Computed values

NiCoRu in C2/m, (100) facet, 5.2 Å slab by SOGGA (remark: doubtful: it includes the strain energy of another functional's geometry) -> surface energy σ 2.82 J m-2
PbI2 in P3m1 by HSE12 -> computed lowest direct band-gap energy E_dir 3.187 eV; vs measured: PbI2 (P-3m1): band gap = 2.32 eV (298 K, direct)
Cd4SnS4Se in R3m by HSE06 (remark: doubtful) -> computed VBM–CBM gap 0.24 eV
Ir2SrSi2 in I4/mmm, (100) facet, 4.1 Å slab by PBEsol -> surface energy σ 1.82 J m-2